Simulation summary

Q: What does RPA@PBEsol//r2SCAN+rVV10 give for MeOH adsorbed on bare cubic TaN(100), distorted (coverage 0.65 per nm², intact) (remark: not checked against measurements; the thin slab distorts; the surface is metastable, as it has a lower form)?
A: The adsorption energy (negative if bound) is -1.02 eV.